Computed values

PBEsol on HSE06 geometries run on monoclinic HfO2, nitrogen-on-oxygen substitution neighboring copper at an interstitial site, charge +1, spin 1/2, on the O site with 3 Hf at a mean 2.08 Å, about C1 symmetry, nucleus: O with 1 Cu at 1.94 Å and 3 Hf at 2.13 to 2.19 Å, 1.94 Å from the atom with the most spin finished: ¹⁷O hyperfine coupling (A_xx + A_yy + A_zz)/3 = -19.5 MHz, uniaxial hyperfine constant b of the oxygen-17 nucleus (A∥ = a + 2b) = -11.8 MHz, ¹⁷O quadrupolar coupling constant C_Q = -3.04 MHz, site spin magnetisation (Voronoi-cell integration) = 0.069 electrons
r2SCAN on HSE06 geometries run on HfZrO4 [Pc, monoclinic], silicon-on-hafnium substitution neighboring a tungsten-on-hafnium substitution, polar orthorhombic phase, Hf and Zr in alternate (001) planes, charge 0, spin 1, about C1 symmetry, nucleus: O with 1 W at 1.97 Å and 2 Zr at 2.01 to 2.11 Å, 1.97 Å from the atom with the most spin (remark: in a test radical the isotropic part was over 25% off the all-electron value) finished: ¹⁷O hyperfine coupling (A_xx + A_yy + A_zz)/3 = -1.42 MHz, uniaxial hyperfine constant b of the oxygen-17 nucleus (A∥ = a + 2b) = -2.62 MHz
DFT-HSE06 run on monoclinic Ga2O3, zinc-on-gallium substitution neighboring a vacancy on the oxygen sublattice, charge 0, spin 1/2, on the O site with 3 Ga at a mean 1.91 Å and the Ga site with 6 O at a mean 2.00 Å, about C1 symmetry, nucleus: O with 3 Ga at 1.84 to 1.95 Å, 1.84 Å from the atom with the most spin (remark: this charge is never the stable one) finished: ¹⁷O hyperfine coupling (A_xx + A_yy + A_zz)/3 = -47.6 MHz, uniaxial hyperfine constant b of the oxygen-17 nucleus (A∥ = a + 2b) = -9.74 MHz, ¹⁷O quadrupolar coupling constant C_Q = 6.74 MHz, quadrupole asymmetry parameter = 0.15, site spin magnetisation (Voronoi-cell integration) = 0.059 electrons, net s-electron spin within the atom's projector augmented-wave sphere = 0.006 electrons
r2SCAN on HSE06 geometries run on zircon-type ZrSiO4, aluminum-on-silicon substitution neighboring a phosphorus-on-silicon substitution, charge +1, spin 1/2, about Cs symmetry, nucleus: O with 1 Al at 1.81 Å and 2 Zr at 2.23 to 2.34 Å, with the most spin (remark: in a test radical the isotropic part was over 25% off the all-electron value) finished: ¹⁷O hyperfine coupling (A_xx + A_yy + A_zz)/3 = -82.7 MHz, uniaxial hyperfine constant b of the oxygen-17 nucleus (A∥ = a + 2b) = -105 MHz
DD-PBE0 on HSE06 geometries run on monoclinic ZrO2, cobalt-on-zirconium substitution, charge -1, spin 2, about C1 symmetry, nucleus: O with 1 Co at 2.01 Å and 2 Zr at 2.03 to 2.04 Å, 2.01 Å from the atom with the most spin finished: ¹⁷O hyperfine coupling (A_xx + A_yy + A_zz)/3 = -14.3 MHz, uniaxial hyperfine constant b of the oxygen-17 nucleus (A∥ = a + 2b) = -5.92 MHz, ¹⁷O quadrupolar coupling constant C_Q = -1.98 MHz, site spin magnetisation (Voronoi-cell integration) = 0.145 electrons
PBEsol on HSE06 geometries run on sinoite (Si2N2O), boron-on-silicon substitution neighboring a carbon-on-nitrogen substitution, charge -1, spin 1/2, about C1 symmetry, nucleus: O with 1 B at 1.49 Å and 1 Si at 1.59 Å, 2.56 Å from the atom with the most spin finished: ¹⁷O hyperfine coupling (A_xx + A_yy + A_zz)/3 = -11.8 MHz, uniaxial hyperfine constant b of the oxygen-17 nucleus (A∥ = a + 2b) = -5.49 MHz, ¹⁷O quadrupolar coupling constant C_Q = -6.04 MHz, site spin magnetisation (Voronoi-cell integration) = 0.035 electrons
r2SCAN on HSE06 geometries run on cubic Y2O3 [Ia-3], Ca on Y's site next to a vacancy of O, charge 0, spin 1/2, on the Y site with 6 O at a mean 2.28 Å, about C1 symmetry, nucleus: O with 4 Y at 2.23 to 2.30 Å, 2.23 Å from the atom with the most spin (remark: in a test radical the isotropic part was over 25% off the all-electron value) finished: ¹⁷O hyperfine coupling (A_xx + A_yy + A_zz)/3 = -8.93 MHz, uniaxial hyperfine constant b of the oxygen-17 nucleus (A∥ = a + 2b) = -1.78 MHz
DFT-HSE06 run on α-Al2O3 [R-3c, rhombohedral], osmium-on-aluminum substitution, charge -2, spin 1/2, about C1 symmetry, nucleus: O with 3 Al at 1.74 to 1.89 Å and 1 Os at 2.39 Å, 2.39 Å from the atom with the most spin (remark: this charge is never the stable one) finished: ¹⁷O hyperfine coupling (A_xx + A_yy + A_zz)/3 = -148 MHz, uniaxial hyperfine constant b of the oxygen-17 nucleus (A∥ = a + 2b) = -21.0 MHz, ¹⁷O quadrupolar coupling constant C_Q = 2.14 MHz, quadrupole asymmetry parameter = 0.46, site spin magnetisation (Voronoi-cell integration) = 0.144 electrons, net s-electron spin within the atom's projector augmented-wave sphere = 0.016 electrons